crystal; space group; case; method; remark; VBM depth below vacuum [eV]; observed
trigonal ZrSSe; P-3m1, no. 164; nanosheet, 4-layer; rev-vdW-DF2; -; 6.00; -
tetragonal CrTaO4; I41md, no. 109; (110)-oriented surface, 7.0-Å-thick slab; DFT (PBE); -; 6.40; -
γ-LiAlO2; -; (001)-oriented surface, 6.3-Å-thick slab; PBE+D3; -; 6.46; -
tetragonal Sr2GaTaO6; I4/m, no. 87; (100)-oriented surface, 8.3-Å-thick slab; DFT (r2SCAN); -; 6.05; -
trigonal InGaS2; P3m1, no. 156; nanosheet, layer count 1; PBE+D2; doubtful; 6.22; -
2H-SnS2; P-3m1, no. 164; nanosheet, 4-layer; DFT (LDA); -; 6.79; SnS2 (P-3m1): ionisation energy 6.54 eV
orthorhombic ZrTiO4; Pmma, no. 51; (100)-oriented surface, 7.8-Å-thick slab; DFT (PBE); -; 6.63; -
GeSi3; R3m; (11-20) surface, 9.7 Å film, hydrogen-capped; DFT (r2SCAN); -; 4.77; -